formula	theory	remark	result
amorphous Si83La17 oxide	r2SCAN+rVV10	a learned potential made the glass	ρ 3.025 g cm⁻³; elastic modulus (E) 67.6 GPa; mean cation coordination number 4.44; mean nearest-neighbour bond distance 1.845 Å; ΔE_form -3.11 eV per atom
melt-quenched amorphous SiN:H (53 at.% Si, 11 at.% N and 36 at.% H, ρ = 2.211 g/cm³)	r2SCAN+rVV10	a learned potential made the glass	elastic modulus (E) 92.5 GPa; mean coordination number ⟨r⟩ 3.85; mean nearest-neighbour bond distance 2.153 Å; ΔE_form -0.0349 eV per atom; pressure 5.1 GPa
a-AlSiCaON (24.8 at.% Al, 9.9 at.% Si, 6.6 at.% Ca, 48.7 at.% O and 10 at.% N)	r2SCAN+rVV10	a learned potential made the glass	ρ 2.968 g cm⁻³; elastic modulus (E) 129 GPa; mean cation coordination number 4.58; mean nearest-neighbour bond distance 1.915 Å; ΔE_form -2.84 eV per atom
amorphous Si95C5 at 2.326 g/cm³	r2SCAN+rVV10	a learned potential made the glass	elastic modulus (E) 122 GPa; mean coordination number ⟨r⟩ 3.96; mean nearest-neighbour bond distance 2.320 Å; ΔE_form 0.282 eV per atom; pressure -0.53 GPa
Ni-Al-B amorphous alloy (14 at.% Al and 7 at.% B, balance Ni)	DFT (r2SCAN)	a learned potential made the glass	ρ 7.919 g cm⁻³; mean coordination number ⟨r⟩ 12.1; mean nearest-neighbour bond distance 2.461 Å; ΔE_form -0.143 eV per atom
amorphous In72Si28 oxide	r2SCAN with HSE06's shift	a learned potential made the glass	RI at 633 nm 1.927
amorphous aluminum hafnium titanium magnesium oxide (Hf/(Al+Hf+Ti+Mg) = 0.21, Ti/(Al+Hf+Ti+Mg) = 0.18, Mg/(Al+Hf+Ti+Mg) = 0.15)	DFT (r2SCAN)	a learned potential made the glass	dielectric constant κ (static) 15.7
a-BSiLaON (21.5 at.% B, 15.1 at.% Si, 3.2 at.% La, 45.7 at.% O and 14.4 at.% N)	r2SCAN+rVV10	a learned potential made the glass	ρ 2.599 g cm⁻³; elastic modulus (E) 69.6 GPa; mean cation coordination number 3.67; mean nearest-neighbour bond distance 1.676 Å; ΔE_form -2.32 eV per atom
amorphous B64Si36 oxynitride with 16% N	r2SCAN with HSE06's shift	a learned potential made the glass	RI at 633 nm 1.549
amorphous titanium bismuth oxide (Ti0.85Bi0.15O1.925)	r2SCAN with HSE06's shift	a learned potential made the glass	theoretical optical band gap (Tauc) 3.80 eV; RI at 633 nm 2.442
amorphous zirconium strontium oxide (Zr0.82Sr0.18O1.82)	r2SCAN with HSE06's shift	a learned potential made the glass	theoretical optical band gap (Tauc) 5.16 eV; RI at 633 nm 2.105
amorphous Zn35Al27Si22In16 oxide	r2SCAN with HSE06's shift	a learned potential made the glass	RI at 633 nm 1.783
a-SiBYAlON (23.4 at.% Si, 6.4 at.% B, 4.2 at.% Y, 3.8 at.% Al, 49.8 at.% O and 12.4 at.% N)	r2SCAN with HSE06's shift	a learned potential made the glass	theoretical optical band gap (Tauc) 5.55 eV; RI at 633 nm 1.661
a-Se-S-Ge-Te (27 at.% S, 22 at.% Ge and 9 at.% Te, balance Se)	r2SCAN+rVV10	a learned potential made the glass	ρ 3.801 g cm⁻³; elastic modulus (E) 14.3 GPa; mean coordination number ⟨r⟩ 2.44; mean nearest-neighbour bond distance 2.342 Å; ΔE_form -0.132 eV per atom
Co-B amorphous alloy (33 at.% B, balance Co)	DFT (r2SCAN)	a learned potential made the glass	ρ 7.944 g cm⁻³; mean coordination number ⟨r⟩ 11.8; mean nearest-neighbour bond distance 2.325 Å; ΔE_form -0.00981 eV per atom
amorphous gallium tin oxide (Sn/(Ga+Sn) = 0.3)	DFT (r2SCAN)	a learned potential made the glass	dielectric constant κ (static) 12.6
Co-B-Mo amorphous alloy (24 at.% B and 13 at.% Mo, balance Co)	DFT (r2SCAN)	a learned potential made the glass	ρ 8.563 g cm⁻³; mean coordination number ⟨r⟩ 12.0; mean nearest-neighbour bond distance 2.427 Å; ΔE_form 0.0491 eV per atom
amorphous tantalum hafnium lanthanum oxide (Hf/(Ta+Hf+La) = 0.19, La/(Ta+Hf+La) = 0.08)	DFT (r2SCAN)	a learned potential made the glass	dielectric constant κ (static) 18.7
amorphous silicon aluminum titanium oxide (Al/(Si+Al+Ti) = 0.25, Ti/(Si+Al+Ti) = 0.22)	r2SCAN with HSE06's shift	a learned potential made the glass	theoretical optical band gap (Tauc) 4.51 eV; RI at 633 nm 1.693
amorphous Hf63Al21La8Zr8 oxide	r2SCAN+rVV10	a learned potential made the glass	ρ 7.879 g cm⁻³; elastic modulus (E) 134 GPa; mean cation coordination number 6.17; mean nearest-neighbour bond distance 2.104 Å; ΔE_form -3.64 eV per atom
amorphous indium zinc germanium silicon oxide (Zn/(In+Zn+Ge+Si) = 0.2, Ge/(In+Zn+Ge+Si) = 0.15, Si/(In+Zn+Ge+Si) = 0.15)	r2SCAN+rVV10	a learned potential made the glass	ρ 5.581 g cm⁻³; elastic modulus (E) 88.4 GPa; mean cation coordination number 4.90; mean nearest-neighbour bond distance 2.013 Å; ΔE_form -1.95 eV per atom
amorphous aluminum magnesium oxide (Al0.78Mg0.22O1.39)	DFT (r2SCAN)	a learned potential made the glass	dielectric constant κ (static) 8.66
amorphous Si32Te53S15	r2SCAN+rVV10	a learned potential made the glass	ρ 3.880 g cm⁻³; elastic modulus (E) 14.7 GPa; mean coordination number ⟨r⟩ 2.68; mean nearest-neighbour bond distance 2.460 Å; ΔE_form -0.120 eV per atom
a-S-Ag (18 at.% Ag, balance S)	r2SCAN+rVV10	a learned potential made the glass	ρ 3.311 g cm⁻³; elastic modulus (E) 21.4 GPa; mean coordination number ⟨r⟩ 2.85; mean nearest-neighbour bond distance 2.334 Å; ΔE_form 0.0861 eV per atom
amorphous lanthanum silicon oxide (La0.88Si0.12O1.56)	r2SCAN with HSE06's shift	a learned potential made the glass	theoretical optical band gap (Tauc) 5.15 eV; RI at 633 nm 2.034
amorphous tin zinc indium magnesium oxide (Zn/(Sn+Zn+In+Mg) = 0.3, In/(Sn+Zn+In+Mg) = 0.19, Mg/(Sn+Zn+In+Mg) = 0.14)	r2SCAN+rVV10	a learned potential made the glass	ρ 6.127 g cm⁻³; elastic modulus (E) 123 GPa; mean cation coordination number 5.32; mean nearest-neighbour bond distance 2.072 Å; ΔE_form -1.86 eV per atom
Ti7B3 amorphous alloy	DFT (r2SCAN)	a learned potential made the glass	ρ 4.477 g cm⁻³; mean coordination number ⟨r⟩ 11.5; mean nearest-neighbour bond distance 2.664 Å; ΔE_form -0.277 eV per atom
amorphous niobium zirconium oxide (Zr/(Nb+Zr) = 0.36)	r2SCAN+rVV10	a learned potential made the glass	ρ 4.758 g cm⁻³; elastic modulus (E) 91.3 GPa; mean cation coordination number 5.94; mean nearest-neighbour bond distance 2.030 Å; ΔE_form -3.11 eV per atom
amorphous hafnium lanthanum zirconium oxide (La/(Hf+La+Zr) = 0.36, Zr/(Hf+La+Zr) = 0.24)	r2SCAN+rVV10	a learned potential made the glass	ρ 7.156 g cm⁻³; elastic modulus (E) 114 GPa; mean cation coordination number 6.49; mean nearest-neighbour bond distance 2.255 Å; ΔE_form -3.74 eV per atom
amorphous hafnium aluminum silicon zirconium oxide (Al/(Hf+Al+Si+Zr) = 0.23, Si/(Hf+Al+Si+Zr) = 0.18, Zr/(Hf+Al+Si+Zr) = 0.15)	r2SCAN with HSE06's shift	a learned potential made the glass	theoretical optical band gap (Tauc) 5.58 eV; RI at 633 nm 1.913
a-HfLaON (27.9 at.% Hf, 7.4 at.% La, 60.1 at.% O and 4.5 at.% N)	DFT (r2SCAN)	a learned potential made the glass	dielectric constant κ (static) 21.4
a-SiTaLaON (20.3 at.% Si, 10.3 at.% Ta, 3.8 at.% La, 53.2 at.% O and 12.5 at.% N)	hybrid DFT (HSE06)	a learned potential made the glass	theoretical energy gap including band tails 3.92 eV